{"compound": "Pr2Ru3Ge5", "space_group": "P4/mnc", "system": "(110) surface", "method": "PBEsol", "surface energy γ [J/m2]": 1.62}
{"compound": "Ca3Gd9Al13Si7O44N4", "space_group": "C2", "method": "r2SCAN", "shear modulus of elasticity [GPa]": 109, "Young's modulus [GPa]": 272}